Computed values

| compound | space group | expt. | functional | calculated minimum direct band gap [eV] |
|---|---|---|---|---|
| NaInO2 | R-3m | band gap 3.9 eV (powder) | HSE06 hybrid DFT | 3.67 |
| Ba3Ti3O6(BO3)2 | P-62m | - | HSE06 hybrid DFT | 4.15 |